Simulation summary

## monoclinic Li5Ca3MnN6 (space group P21/m)
r²SCAN results
formation energy: -0.77 eV/atom

## tetragonal RbMn2HTe2 (space group P4/mmm)
r²SCAN+rVV10 results
shear modulus: 23 GPa
Young's modulus: 55 GPa

## tetragonal AgCd2AlTe4 (space group I-42m)
HSE06 results
calculated band gap: 1.76 eV

## orthorhombic NaGe2N3 (space group Imm2)
r²SCAN results
electronic permittivity by r2SCAN: 4.83

## orthorhombic TiTcSi2 (space group Pmc21)
r²SCAN results
density: 6.08 g/cm³
energy above competing phases: 185 meV/atom
cohesive energy: 5.62 eV/atom
states at Fermi level: 0.54 per eV per atom

## Co3S4 (space group P-3m1)
r²SCAN results
formation energy: -0.40 eV/atom
experiment: Co3S4 (Fd-3m): formation enthalpy = -358.99 kJ/mol, or -0.53152 eV/atom (298 K)

## orthorhombic YbAlO3 (space group Pnma)
r²SCAN results
volume: 10.0 Å³/atom

## MnWBr4 (space group P1)
r²SCAN+U+rVV10 results
largest atomic moment: 4.46 μB
magnetisation: 0.00 T
lead of parallel spins over the best other order: -262.2 meV per magnetic atom